Calculated properties

DFT (PBE) gives cubic Nb₃Mn₂Si (Fd3̄m) a largest spin moment on one atom of 0.490 μB.
PET-MAD-S 1.6 (machine-learned potential) predicts that rhombohedral CuInSSe (R3m) (-1% [112̄0] uniaxial strain) has a volume of 23 Å³ per atom.